First-principles data

reaction Ru(cymene)(tmm)* + O* → Ru(cymene)* + CH2C(CH2)CH2O* on Ru(0001) precovered with 7.5 O per nm², 1.59 nm² cell, cymene: p-cymene, tmm: trimethylenemethane by rev-vdW-DF2 (remark: this method missed its lab check on clean surfaces' barriers; only an estimate, as no saddle converged) -> activation barrier from the separately adsorbed reactants 0.72 eV